Computed values

Crystal & Space group & Method & Result \\
\hline
Pt$_{3}$Se$_{4}$ & Fd$\bar{3}$m & DFT (r2SCAN) & avg. Bader charge (Pt) 0.06 e; avg. Bader charge (Se) -0.05 e \\
BaRuIn$_{3}$ & Pm$\bar{3}$m & DFT (r2SCAN) & avg. Bader charge (Ba) 1.13 e; avg. Bader charge (Ru) -0.99 e; avg. Bader charge (In) -0.05 e \\